First-principles data

At the LAK level, monoclinic AlB<sub>3</sub>P<sub>4</sub> (#12) (remark: doubtful) shows an electronic density of states near the Fermi level (within about 0.4 eV) of 0.127 states/eV per atom.
At the PBE level, ZrGeH2 (Pmm2) shows an electronic density of states near the Fermi level (within about 0.4 eV) of 0.379 states/eV per atom.